Q: What does HSE06 on r²SCAN geometries give for an O atom (bonded to 2 In and 1 Ga; 3.15 Å from the defect) at an O vacancy holding one H (charge +1; as H on metal; the missing O was bonded to 1 In and 3 Zn; nearest metals Zn at 1.8 Å, Zn at 2.0 Å, In at 2.2 Å, Zn at 2.6 Å and Ga at 3.3 Å) in amorphous InGaZnO₄ (remark: such values missed their lab check; a learned potential made the glass)?
A: The quadrupole coupling C_Q of ¹⁷O is 5.86 MHz.